Calculations on KPbPS4 (space group Pnma) with r2SCAN+rVV10 yield a density of 3.77 g/cm³, an energy above competing phases of -30 meV/atom and a cohesive energy of 3.66 eV/atom. In experiments on KPbPS4 (orthorhombic), the density is 3.665 g/cm³ (single crystal, calculated from lattice parameters, X-ray). With r2SCAN+D4, we obtain for Ac4Ir2I (space group R-3m) a density of 9.32 g/cm³, an energy above competing phases of 11 meV/atom and a states at Fermi level of 0.56 per eV per atom. With r2SCAN+rVV10, we obtain for Mg3Te2Se (space group Cc) a density of 3.67 g/cm³, an energy above competing phases of 18 meV/atom and a cohesive energy of 3.35 eV/atom. Calculations on Zn2VO4 (space group Imma) with r²SCAN yield a density of 5.51 g/cm³, an energy above competing phases of 24 meV/atom and a cohesive energy of 4.73 eV/atom. As measured, Zn2VO4 (Fd-3m) has a density of 5200 kg/m³.